diamond-cubic Ge, In on a lattice site next to a vacancy, at the measured lattice, charge 0, spin 1/2, about C2h symmetry, nucleus: Ge with 3 Ge at 2.45 to 2.49 Å and 1 In at 2.90 Å, 3.8 Å from the atom with the most spin, mean of 4 alike; DD-PBE0 on HSE06 geometries (remark: probably depends on the cell's size; sensitive to the k-mesh); net spin on the atom (in its Voronoi cell) 0.016 electrons
diamond cubic Si (Fd-3m), N on Si's site next to Se on Si's site, charge 0, spin 1/2, about C3v symmetry, nucleus: Si with 1 N at 1.83 Å and 3 Si at 2.36 to 2.43 Å, 4.62 Å from the atom with the most spin, mean of 3 alike; DD-PBE0 on HSE06 geometries (remark: the cell is far too small for this state; sensitive to the k-mesh); net spin on the atom (in its Voronoi cell) 0.021 electrons